DFT results

[DFT (r2SCAN)] a-InGaZnO (In:Ga:Zn = 1:3:6), O atom (bonded to 1 Ga and 2 Zn; 2.86 Å from the defect) at an O vacancy (charge +2; the missing O was bonded to 1 Ga and 3 Zn; nearest metals Zn at 2.3 Å, Zn at 2.5 Å, Zn at 2.6 Å, Ga at 2.8 Å and Zn at 3.2 Å) (remark: such values missed their lab check; a learned potential made the glass; includes a lasting rearrangement of the glass): ¹⁷O C_Q = 4.62 MHz, EFG asymmetry parameter η = 0.24
[LAK on r2SCAN geometries] amorphous In-Zn-O with In:Zn = 1:5, O atom (bonded to 1 In and 3 Zn at 1.94 to 2.18 Å), quenched, defect-free, sample ID 5 (remark: such values missed their lab check; a learned potential made the glass): ¹⁷O C_Q = 1.61 MHz
[LAK on r2SCAN geometries] amorphous In-Ga-O with In:Ga = 3:1, O atom (bonded to 4 In at 2.12 to 2.58 Å), quenched, defect-free, sample ID 5 (remark: such values missed their lab check; a learned potential made the glass): ¹⁷O C_Q = 6.12 MHz
[DFT (r2SCAN)] amorphous In-Ga-Zn oxide (In:Ga:Zn = 3:1:1), O atom (bonded to 3 In and 1 Zn; 2.91 Å from the defect) at interstitial H (charge +1; as a hydroxyl; nearest metals Zn at 2.4 Å, Zn at 2.4 Å, In at 2.7 Å, In at 2.9 Å and Ga at 3.0 Å) (remark: such values missed their lab check; a learned potential made the glass): ¹⁷O C_Q = -0.98 MHz, EFG asymmetry parameter η = 0.43
[DFT (r2SCAN)] a-InGaZnO (In:Ga:Zn = 2:3:1), O atom (bonded to 1 In and 3 Ga; to 3 Ga without the defect; 2.70 Å from the defect) at an O vacancy holding one H (charge -1; as H on metal; the missing O was bonded to 2 In and 2 Ga; nearest metals In at 1.6 Å, In at 2.1 Å, Ga at 2.2 Å, Ga at 2.3 Å and Zn at 3.4 Å) (remark: such values missed their lab check; a learned potential made the glass; metals trap two of the electrons, and in HSE06 such forms are almost never as stable as charge +1): ¹⁷O C_Q = 3.47 MHz, EFG asymmetry parameter η = 0.20
[LAK on r2SCAN geometries] amorphous In-Zn-O with In:Zn = 2:1, O atom (bonded to 2 In and 1 Zn; 2.83 Å from the defect) at an O vacancy (charge +2; the missing O was bonded to 3 In and 1 Zn; nearest metals In at 2.3 Å, In at 2.3 Å, In at 2.6 Å, Zn at 2.7 Å and In at 3.3 Å) (remark: such values missed their lab check; a learned potential made the glass; includes a lasting rearrangement of the glass): ¹⁷O C_Q = 3.77 MHz
[DFT (r2SCAN)] a-InGaZnO (In:Ga:Zn = 1:2:1), O atom (bonded to 1 In and 2 Ga; 2.71 Å from the defect) at an O vacancy holding one H (charge -1; as H on metal; the missing O was bonded to 1 In and 2 Ga; nearest metals Ga at 1.7 Å, Ga at 2.1 Å, Ga at 2.5 Å, In at 3.2 Å and In at 3.4 Å) (remark: such values missed their lab check; a learned potential made the glass; metals trap two of the electrons, and in HSE06 such forms are almost never as stable as charge +1; includes a lasting rearrangement of the glass): ¹⁷O C_Q = 5.64 MHz, EFG asymmetry parameter η = 0.30
[DFT (r2SCAN)] amorphous In-Ga-O with In:Ga = 2:1, O atom (bonded to 2 In and 1 Ga; 3.51 Å from the defect) at an O vacancy (charge +2; the missing O was bonded to 3 In; nearest metals In at 1.8 Å, In at 2.1 Å, In at 2.5 Å, In at 3.3 Å and Ga at 3.3 Å) (remark: such values missed their lab check; a learned potential made the glass; includes a lasting rearrangement of the glass): ¹⁷O C_Q = 4.13 MHz, EFG asymmetry parameter η = 0.14
[HSE06 on r2SCAN geometries] amorphous In-Zn-O with In:Zn = 1:2, O atom (bonded to 2 In and 2 Zn; 3.56 Å from the defect) at an O vacancy holding two H (charge 0; as two H on metals; the missing O was bonded to 1 In and 3 Zn; nearest metals Zn at 1.9 Å, Zn at 2.0 Å, In at 2.1 Å, Zn at 2.7 Å and Zn at 2.9 Å) (remark: such values missed their lab check; a learned potential made the glass): ¹⁷O C_Q = -2.41 MHz
[HSE06 on r2SCAN geometries] amorphous Ga-Zn-O with Ga:Zn = 1:2, O atom (bonded to 1 Ga and 2 Zn; to 2 Ga and 1 Zn without the defect; 3.77 Å from the defect) at interstitial H (charge -1; as a hydroxyl; nearest metals Zn at 2.2 Å, Zn at 2.4 Å, Zn at 2.5 Å, Zn at 2.6 Å and Zn at 2.7 Å) (remark: such values missed their lab check; a learned potential made the glass; metals trap two of the electrons, and in HSE06 such forms are almost never as stable as charge +1; includes a lasting rearrangement of the glass; the sign means little, as η is near 1): ¹⁷O C_Q = -4.85 MHz
[DFT (r2SCAN)] amorphous In-Ga-O with In:Ga = 1:5, O atom (bonded to 1 In and 2 Ga; 3.88 Å from the defect) at an O vacancy holding one H (charge -1; as H on metal; the missing O was bonded to 1 In and 2 Ga; nearest metals Ga at 1.7 Å, In at 1.8 Å, Ga at 2.2 Å, Ga at 3.2 Å and Ga at 3.3 Å) (remark: such values missed their lab check; a learned potential made the glass; metals trap two of the electrons, and in HSE06 such forms are almost never as stable as charge +1): ¹⁷O C_Q = 5.93 MHz, EFG asymmetry parameter η = 0.35
[LAK on r2SCAN geometries] amorphous In-Zn-O with In:Zn = 5:1, O atom (bonded to 4 In; 3.43 Å from the defect) at interstitial H (charge -1; as H on metal; nearest metals In at 1.8 Å, In at 2.3 Å, In at 2.5 Å, In at 3.1 Å and In at 3.1 Å) (remark: such values missed their lab check; a learned potential made the glass; usually not the lowest form at this charge; includes a lasting rearrangement of the glass): ¹⁷O C_Q = -2.16 MHz
[LAK on r2SCAN geometries] In2O3 in the amorphous state, O atom (bonded to 4 In at 2.12 to 2.37 Å), quenched, defect-free, sample ID 7 (remark: such values missed their lab check; a learned potential made the glass): ¹⁷O C_Q = -1.71 MHz
[r2SCAN with semicore states] amorphous In-Ga-O with In:Ga = 1:2, O atom (bonded to 1 In and 2 Ga at 1.82 to 2.12 Å) (the lower in coupling of 2 such), quenched, defect-free, sample ID 6 (remark: such values missed their lab check; a learned potential made the glass): ¹⁷O C_Q = 5.05 MHz
[DFT (r2SCAN)] amorphous Ga-Zn-O with Ga:Zn = 1:5, O atom (bonded to 1 Ga and 3 Zn; 3.66 Å from the defect) at interstitial H (charge -1; as a hydroxyl; nearest metals Zn at 2.5 Å, Zn at 2.5 Å, Zn at 2.6 Å, Zn at 2.6 Å and Zn at 2.9 Å) (remark: such values missed their lab check; a learned potential made the glass; it may ionize in a larger cell; metals trap two of the electrons, and in HSE06 such forms are almost never as stable as charge +1; includes a lasting rearrangement of the glass): ¹⁷O C_Q = -2.44 MHz, EFG asymmetry parameter η = 0.56
[r2SCAN with semicore states] a-InGaZnO (In:Ga:Zn = 10:1:1), O atom (bonded to 3 In at 2.07 to 2.15 Å), quenched, defect-free, sample ID 7 (remark: such values missed their lab check; a learned potential made the glass): ¹⁷O C_Q = 5.56 MHz
[HSE06 on r2SCAN geometries] a-InGaZnO (In:Ga:Zn = 3:2:1), O atom (bonded to 3 In and 1 Ga; 3.56 Å from the defect) at an O vacancy holding two H (charge +2; as one H on metal and a hydroxyl; the missing O was bonded to 3 In and 1 Ga; nearest metals In at 2.1 Å, In at 2.2 Å, Ga at 2.4 Å, In at 2.4 Å and Ga at 3.7 Å) (remark: such values missed their lab check; a learned potential made the glass): ¹⁷O C_Q = 4.82 MHz
[LAK on r2SCAN geometries] a-InGaZnO (In:Ga:Zn = 2:1:3), O atom (bonded to 1 In and 2 Zn at 1.87 to 2.10 Å), quenched, defect-free, sample ID 4 (remark: such values missed their lab check; a learned potential made the glass): ¹⁷O C_Q = 3.91 MHz
[HSE06 on r2SCAN geometries] amorphous Ga-Zn oxide (Ga:Zn = 2:1), O atom (bonded to 1 Ga and 2 Zn; 2.97 Å from the defect) at interstitial H (charge +1; as a hydroxyl; nearest metals Ga at 2.4 Å, Zn at 2.5 Å, Zn at 2.6 Å, Ga at 2.8 Å and Ga at 3.1 Å) (remark: such values missed their lab check; a learned potential made the glass): ¹⁷O C_Q = 5.42 MHz
[HSE06 on r2SCAN geometries] a-InGaZnO (In:Ga:Zn = 2:1:1), O atom (neighbours Ga at 1.84 Å (which has 4 O), Zn at 1.88 Å (4 O), In at 2.23 Å (4 O); 3.18 Å from the defect) at an O vacancy holding one H (charge -1; as H on metal; the missing O was bonded to 2 In and 1 Ga; nearest metals In at 2.0 Å, In at 2.1 Å, Ga at 2.1 Å, Zn at 2.7 Å and Zn at 3.2 Å) (remark: such values missed their lab check; a learned potential made the glass; it may ionize in a larger cell; metals trap two of the electrons, and in HSE06 such forms are almost never as stable as charge +1): ¹⁷O C_Q = 4.39 MHz, EFG asymmetry parameter η = 0.89
[LAK on r2SCAN geometries] amorphous In-Ga-O with In:Ga = 1:1, O atom (bonded to 2 In and 1 Ga at 1.80 to 2.17 Å), quenched, defect-free, sample ID 5 (remark: such values missed their lab check; a learned potential made the glass): ¹⁷O C_Q = 3.90 MHz
[LAK on r2SCAN geometries] amorphous In-Zn-O with In:Zn = 1:1, O atom (bonded to 3 In and 1 Zn at 1.97 to 2.22 Å), quenched, defect-free, sample ID 7 (remark: such values missed their lab check; a learned potential made the glass): ¹⁷O C_Q = -2.41 MHz
[HSE06 on r2SCAN geometries] a-InGaZnO (In:Ga:Zn = 1:1:2), O atom (bonded to 1 In, 1 Ga and 2 Zn; 3.57 Å from the defect) at an O vacancy (charge +2; the missing O was bonded to 2 In and 2 Zn; nearest metals Zn at 2.3 Å, In at 2.3 Å, In at 2.3 Å, Zn at 2.8 Å and Zn at 3.2 Å) (remark: such values missed their lab check; a learned potential made the glass): ¹⁷O C_Q = 3.85 MHz
[HSE06 on r2SCAN geometries] amorphous In-Ga-Zn oxide (In:Ga:Zn = 4:1:1), O atom (neighbours In at 2.09 Å (which has 6 O), In at 2.13 Å (6 O), In at 2.13 Å (6 O); 2.45 Å from the defect) at an O vacancy holding one H (charge -1; as H on metal; the missing O was bonded to 4 In; nearest metals In at 1.6 Å, In at 2.0 Å, In at 2.3 Å, In at 2.7 Å and In at 3.8 Å) (remark: such values missed their lab check; a learned potential made the glass; it may ionize in a larger cell; metals trap two of the electrons, and in HSE06 such forms are almost never as stable as charge +1): ¹⁷O C_Q = 5.48 MHz, EFG asymmetry parameter η = 0.30
[r2SCAN with semicore states] a-InGaZnO (In:Ga:Zn = 5:1:3), O atom (bonded to 3 In and 1 Zn at 2.01 to 2.29 Å), quenched, defect-free, sample ID 5 (remark: such values missed their lab check; a learned potential made the glass): ¹⁷O C_Q = 2.02 MHz
[HSE06 on r2SCAN geometries] a-InGaZnO (In:Ga:Zn = 1:4:1), O atom (bonded to 1 In and 2 Ga; 3.56 Å from the defect) at interstitial H (charge +1; as a hydroxyl; nearest metals Ga at 2.4 Å, Zn at 2.5 Å, Ga at 3.1 Å, Ga at 3.2 Å and Ga at 3.3 Å) (remark: such values missed their lab check; a learned potential made the glass; includes a lasting rearrangement of the glass): ¹⁷O C_Q = 6.07 MHz
[r2SCAN with semicore states] a-InGaZnO (In:Ga:Zn = 2:1:2), O atom (bonded to 2 Ga and 2 Zn at 1.88 to 2.20 Å), quenched, defect-free, sample ID 7 (remark: such values missed their lab check; a learned potential made the glass): ¹⁷O C_Q = -4.23 MHz
[DFT (r2SCAN)] a-InGaZnO (In:Ga:Zn = 3:1:2), O atom (bonded to 1 Ga and 2 Zn; 2.85 Å from the defect) at an O vacancy (charge +2; the missing O was bonded to 2 In, 1 Ga and 1 Zn; nearest metals In at 2.0 Å, Ga at 2.1 Å, In at 2.6 Å, Zn at 2.8 Å and Zn at 3.2 Å) (remark: such values missed their lab check; a learned potential made the glass; includes a lasting rearrangement of the glass): ¹⁷O C_Q = 4.25 MHz, EFG asymmetry parameter η = 0.39
[DFT (r2SCAN)] a-InGaZnO (In:Ga:Zn = 1:3:2), O atom (bonded to 1 In, 1 Ga and 2 Zn; 3.74 Å from the defect) at interstitial H (charge +1; as a hydroxyl; nearest metals Ga at 2.5 Å, Ga at 2.5 Å, Ga at 3.3 Å, Zn at 3.4 Å and Ga at 3.5 Å) (remark: such values missed their lab check; a learned potential made the glass; the sign means little, as η is near 1): ¹⁷O C_Q = -2.00 MHz, EFG asymmetry parameter η = 0.92
[HSE06 on r2SCAN geometries] a-InGaZnO (In:Ga:Zn = 5:1:6), O atom (bonded to 1 In, 1 Ga and 2 Zn; to 1 Ga and 2 Zn without the defect; 2.94 Å from the defect) at interstitial H (charge -1; as H on metal; nearest metals Zn at 1.6 Å, In at 2.0 Å, Zn at 2.4 Å, Zn at 2.6 Å and Zn at 3.2 Å) (remark: such values missed their lab check; a learned potential made the glass; usually not the lowest form at this charge; includes a lasting rearrangement of the glass): ¹⁷O C_Q = 2.40 MHz
[HSE06 on r2SCAN geometries] InGaZnO4 quenched into the amorphous state at 270 K ps⁻¹, O atom (bonded to 1 In, 1 Ga and 2 Zn; 3.01 Å from the defect) at interstitial H (charge +1; as a hydroxyl; nearest metals Zn at 2.6 Å, In at 2.6 Å, In at 2.7 Å, Zn at 2.9 Å and Ga at 3.2 Å) (remark: such values missed their lab check; a learned potential made the glass; includes a lasting rearrangement of the glass): ¹⁷O C_Q = -3.52 MHz
[HSE06 on r2SCAN geometries] amorphous Ga-Zn oxide (Ga:Zn = 1:1), O atom (bonded to 2 Ga and 1 Zn; 3.28 Å from the defect) at an O vacancy (charge +2; the missing O was bonded to 2 Ga and 1 Zn; nearest metals Zn at 2.5 Å, Ga at 2.9 Å, Ga at 2.9 Å, Zn at 2.9 Å and Ga at 3.1 Å) (remark: such values missed their lab check; a learned potential made the glass; includes a lasting rearrangement of the glass; the sign means little, as η is near 1): ¹⁷O C_Q = -5.41 MHz